Q: What does HSE03 give for Ti$_3$Se$_2$S$_4$ (C2/m) (remark: doubtful: it includes the strain energy of another functional's geometry)?
A: The TiSe$_2$–TiS$_2$ mixing energy (P-3m1 endmembers as reference) is 0.788 meV atom⁻¹.